First-principles data

orthorhombic MgZn4SeTe4 (Imm2), under uniaxial strain of -2.4% in the [001] direction
functional: PET-MAD-S 1.6+D3(BJ) (machine-learned potential)
V/N: 28 Å^3/atom

orthorhombic CuInAsCl (I212121)
functional: PET-OMat-S (machine-learned potential)
bulk elastic modulus: 35 GPa

orthorhombic SrMn2Si2O7 (Cmcm)
functional: r²SCAN
largest atomic spin magnetic moment: 4.480 Bohr magnetons

KCsClI (P4/mmm), at 0.5 GPa
functional: PBEsol
remark: doubtful
hole effective mass (harmonic mean over directions): 0.901 m_e

trigonal SrAl2Si2 (P-3m1)
functional: r²SCAN
ΔEf: -0.4 eV atom⁻¹

Ni3SO6 (R3)
functional: SevenNet-0 (machine-learned potential)
remark: not the ground state
elastic tensor component C44: 64.14 GPa
Poisson's ratio νH in the Hill approximation: 0.330
polycrystalline P-wave velocity: 6.951 km s⁻¹
transverse acoustic velocity vT in polycrystalline form: 3.501 km s⁻¹
elastic-constant Debye temperature TD: 555.9 K

monoclinic Hf2ZrTiO8 (C2/m), biaxially strained by -0.75% in the (001) plane
functional: PBE
energy difference ΔE with respect to the unstrained lattice: 1.413 meV per atom
average in-plane stress (tensile positive): -2.289 GPa

SnPt2S2Te3Se, 2D sheet, uniaxially strained by +1.2% along a shortest lattice vector
functional: r2SCAN+rVV10
electron effective mass: 1.12 m_e

cubic Ti3Sn (Pm-3m)
functional: PBEsol
electronic DOS in a window of about ±0.2 eV centered on the Fermi energy: 1.374 states/eV per atom
average Fermi velocity: 2.052 10⁵ m/s

cubic RbH (Fm-3m), lattice fixed to that of KH
functional: HSE06
calculated bandgap energy: 3.7 eV

orthorhombic TiVO4 (Cmmm), lattice fixed to that of HfVO4
functional: BLYP
calculated bandgap energy: 0.0 eV

trigonal FeCoPd (P3m1)
functional: AM05
magnetic moment per atom: 1.6 μB per atom

monoclinic CoPd2Au2Cu (Pm), biaxially strained by -1% in the (001) plane
functional: PBE
degree of spin polarisation around EF: -57.52 %
largest atomic spin magnetic moment: 1.953 Bohr magnetons
energy difference ΔE with respect to the unstrained lattice: 2.644 meV per atom
average in-plane stress (tensile positive): -2.718 GPa

rhombohedral AuAlNCl (R3m)
functional: PBE+D3(BJ)
D_calc: 5.902 g/cm^3
average nearest-neighbor distance: 2.085 angstrom
cell length a: 3.794 angstrom

hexagonal TaHfC2 (P63mc)
functional: PET-MAD-S 1.6 (machine-learned potential)
remark: doubtful: it relaxed to a cell whose proportions differ from the given one's by over 8%
V/N: 15 Å^3/atom

monoclinic Sn2GeSi5 (Cm)
functional: PBE
remark: doubtful
elastic-constant Debye temperature TD: 366.7 K

trigonal MoSeTe (P-3m1), biaxially strained by -1.2% in the (0001) plane
functional: GW (G0W0 from LDA)
remark: doubtful
calculated lowest direct bandgap: 1.683 eV

orthorhombic Cs2PbSnI6 (Pmc21)
functional: LDA
modulus of rigidity (Hill average): 8.30 GPa
isotropic Young's modulus in the Voigt–Reuss–Hill (VRH) scheme: 21.63 GPa
Poisson's ratio νH in the Hill approximation: 0.304
polycrystalline P-wave velocity: 2.311 km s⁻¹
transverse acoustic velocity vT in polycrystalline form: 1.227 km s⁻¹

ScB3N4 (Imm2), at 3 GPa
functional: r²SCAN
calculated bandgap energy: 2.2 eV

trigonal Al3P2As (P3m1)
functional: PBE+D3(BJ)
calculated bandgap energy: 1.4 eV

rhombohedral HfCrNO (R3m)
functional: PBEsol
magnetic moment per atom: 0.2 μB per atom

cubic Y3AlN4 (Pm-3m)
functional: PBEsol
bulk elastic modulus: 174 GPa

MgZnSn2O6 (R3), +1% biaxial strain in the (0001) plane
functional: PBEsol
V/N: 12 Å^3/atom

trigonal Cu2InAlO4 (P-3m1)
functional: revPBE
V/N: 12 Å^3/atom